Task: estimate the DFT-r2SCAN result for Lu3Ga2Al3O12 garnet.
Answer: volume 10.9 A^3/atom

Q: What does DFT-r2SCAN give for Y4InTe3 (space group #221)?
A: The volume is 29.6 A^3/atom.

Task: estimate the DFT-r2SCAN result for Cd2SiS4 (space group #62).
Answer: volume 22.1 A^3/atom

Task: estimate the DFT-HSE06 result for Cs2WNBr5 (space group #107).
Answer: volume 36.1 A^3/atom

Task: estimate the DFT-r2SCAN result for Rb3Ba10Cu2Nb15O50 (space group #10).
Answer: volume 15.4 A^3/atom

Q: What does r²SCAN+rVV10 give for SbAsTe3 (space group #161) (no spin)?
A: The volume is 31.7 A^3/atom.

Q: What does r²SCANh give for Mg2CdSb2 (space group Ibca)?
A: The volume is 29.8 A^3/atom.

Q: What does r²SCAN+rVV10 give for Nd5CdTe4 (space group I4/m)?
A: The volume is 31.6 A^3/atom.